Simulation summary

Q: What does DFT (PBE) give for TlGaSeTe [Ima2]?
A: The total-energy difference E − E(ordered Fmmm) is 1.875 meV/atom.